Crystal & System & Method & Remark & Solute segregation energy, referenced to an interstitial site in bulk Al (negative values favour segregation) [eV] \\
\hline
O at the Σ3 (111)[1-10] symmetric tilt grain boundary in fcc Al & substituting for Al 1.7 Å from the boundary plane, one solute atom per 0.83 nm² & r²SCAN & this method missed its lab check; the solute relaxes over 1 Å off that site & 0.53 \\
C at the coincidence interface of Al(111) with Al2-terminated α-Al2O3(0001) & substituting for Al on the interface plane, one solute atom per 0.83 nm², matched at 3:1 surface cells, rotated by 30°, Al2O3 strained by 2.8% and 2.8% & r²SCAN & not checked against measurements; an idealized interface, with no sites tried inside the Al2O3; the interface's composition is only metastable; an atom of the other material was displaced; the solute relaxes over 1 Å off that site & -1.67 \\